First-principles data

At the PET-OMAD-S (machine-learned potential) level, ordered Mg0.8Zn0.2O (space group R-3m, rhombohedral) (+0.8% biaxial strain in the (0001) plane) shows an average lattice thermal conductivity at room temperature of 10.57 W m⁻¹ K⁻¹, an in-plane (⊥ c) lattice thermal conductivity at room temperature of 12.68 W m⁻¹ K⁻¹, a lattice contribution to the c-axis thermal conductivity at room temperature of 6.339 W m⁻¹ K⁻¹ and a lattice thermal conductivity (κxx + κyy + κzz)/3 at room temperature with one isotope per element of 11.04 W m⁻¹ K⁻¹.

At the PET-MAD-S 1.6 (machine-learned potential) level, CdZn2S2Se (space group C222) (+1% biaxial strain in the (001) plane) (remark: without LO-TO splitting) shows a highest optical phonon frequency at Γ of 314 1/cm.

At the DFT (LDA) level, Hf4SnC2As (space group P-6m2, hexagonal) shows a formation energy per atom of -0.98 eV atom⁻¹.

According to DFT-PBEsol, ordered In0.8Ga0.2Sb (space group Imm2, orthorhombic) (+2.4% biaxial strain in the (001) plane) (remark: without LO-TO splitting) has a highest optical phonon frequency at Γ of 194 1/cm.

According to DFT-r2SCAN, ZrRu2Si (space group Fm-3m, cubic) (on the lattice of TiRu2Si) has a mean nearest-neighbour (NN) spacing of 2.584 Å and a Zr-site bond length averaged over the 8 nearest neighbours of 2.584 Å.

According to N12, NiAuCu2Sn8 (space group I4/mmm, tetragonal) has an average volume per atom of 22.2 A^3/atom.

At the DFT-PBEsol level, BaYAgSTe2 (space group Cmcm, orthorhombic) (remark: doubtful) shows a static dielectric constant ε0 of 17.7.

According to SevenNet-l3i5 (machine-learned potential), RbMgZnBO3Br2 (space group R3, rhombohedral) (remark: without LO-TO splitting) has a highest optical phonon frequency at Γ of 1204 1/cm.

According to SCAN+rVV10, Mg2SnGeAs2P2 (space group C2) has an average volume per atom of 24.5 A^3/atom.

According to PET-OMat-S (machine-learned potential), Si10GeC (space group Cm, monoclinic) has a shear modulus (VRH average) of 60.05 GPa, a modulus of elasticity (Hill average) of 147.5 GPa, a maximum phonon frequency at Γ (simulation cell) of 673.1 1/cm, a ΔE_mix vs. P3m1 Si5C and P3m1 Si5Ge of -2.615 meV/atom, a Poisson's ratio νH in the Hill approximation of 0.228 and an empirical-model Hv of 9.068 GPa.

According to optB86b-vdW, BaIrTe (space group P-6m2) has an average DOS within approximately ±0.2 eV of the Fermi level of 0.900 states/eV per atom.

At the DFT-HSE06 level, ordered Rb0.5Cs0.25K0.25AgS (space group C2/m, monoclinic) (+2% biaxial strain in the (100) plane, other dimensions held) shows a mean nearest-neighbour (NN) spacing of 2.902 Å, a distance from sulfur to the closest atom in its first coordination shell of 2.567 Å and a first-shell S bond distance (max.) of 2.621 Å.

According to DFT-PBEsol, Mg6PtAg (space group I4/mmm, tetragonal) has a lowest optical phonon frequency at Γ (imaginary shown as negative) of 49.73 1/cm.

At the GW (G₀W₀@PBE) level, beta-Y2Si2O7 (space group C2/m, monoclinic) shows a calculated energy gap of 7.00 eV.

At the revTPSS level, V2MoCr (space group Fm-3m) (+1.5% uniaxial strain along [110]) shows an average DOS within approximately ±0.2 eV of the Fermi level of 0.831 states/eV per atom and a Fermi velocity averaged over the Fermi surface of 5.128 10⁵ m/s.

At the optB88-vdW level, NbRu3 (space group Pmm2, orthorhombic) shows an average DOS within approximately ±0.2 eV of the Fermi level of 1.113 states/eV per atom, a Fermi velocity averaged over the Fermi surface of 3.604 10⁵ m/s and a relative energy E_rel (reference: P63/mmc structure) of 55.78 meV/atom.